formula & space group & method & result \\
\hline
BaCu4Se3 & Cmcm & r2SCAN & crystallographic density Dx 6.46 g cm⁻³; ΔE vs. competing phases 21 meV per atom; cohesive energy 3.85 eV per atom \\
Lu2ZrSb2 & P4/nmm & PBEsol & lowest plasma frequency ωp along any direction 0.82 eV; highest Drude plasma frequency along any direction 3.31 eV; root-mean-square Fermi speed ⟨v_F²⟩^(1/2) 3.81 10⁵ m/s; resistivity scaling figure of merit ρ0 × λ 27.3 10⁻¹⁶ Ω m²; resistivity times electron mean free path along the axis where the product is smallest 18.8 10⁻¹⁶ Ω m²; ρ × λ (worst-case axis) 261.1 10⁻¹⁶ Ω m² \\
GeP2 & Pmc21 & r2SCAN+rVV10 & formation energy per atom 0.00 eV per atom \\
La2Cd3Sn3O12 & P-1 & r2SCAN & DOS effective mass of electrons mde 0.29 m_e; electron effective mass in the lightest direction 0.28 m_e; heaviest principal electron mass 0.31 m_e; splitting between the lowest and next conduction bands at the conduction band minimum 2.59 eV; hole density-of-states effective mass 3.01 m_e; effective hole mass mh* along the direction of smallest mass 0.82 m_e \\
SmBiV2O8 & I4132 & r2SCAN & static k value 48.1 \\
LuPdGe & P-62m & r2SCAN & magnetic moment per atom 0.00 Bohr magnetons per atom \\
Bi2IBr & C2/m & r2SCAN+D4 & minimum VB1–VB2 splitting over states near the VBM 0.31 eV; effective hole mass mh* along the direction of smallest mass 0.40 m_e; highest hole effective mass in any crystal direction 4.43 m_e; vertical energy spacing from the valence band edge to the next band below 0.41 eV; limited electron density-of-states effective mass 0.33 m_e \\
Ca2VN3 & C2/c & r2SCAN & computed Eg^dir 2.09 eV \\
In2TeSe2 & R3m & r2SCAN+rVV10 & formation energy per atom -0.57 eV per atom \\
Li2MgAl & F-43m & r2SCAN & second-largest principal plasma energy ħω_p as a fraction of the largest 1 \\
CaAuAl & Pnma & r2SCAN & volume 21.2 Å³/atom \\
NaAsTe2 & R-3m & r2SCAN & magnetic moment per atom 0.00 Bohr magnetons per atom \\
MoTe2 & R3m & HSE06+D3 & magnetic moment per atom 0.00 Bohr magnetons per atom \\
Rb2CdSiTe4 & C2 & r2SCAN+rVV10 & magnetic moment per atom 0.00 Bohr magnetons per atom \\
Ag3IrTa2S6 & R-3m & r2SCAN+rVV10 & formation energy per atom -0.70 eV per atom \\
Rb2Sn2O3 & C2/c & r2SCAN+rVV10 & highest hole effective mass in any crystal direction 0.33 m_e; vertical energy spacing from the valence band edge to the next band below 0.97 eV; smallest splitting between the lowest and next conduction bands near the conduction band minimum 0.37 eV; minimum VB1–VB2 splitting over states near the VBM 0.85 eV; heavier-carrier mean m* 0.36 m_e \\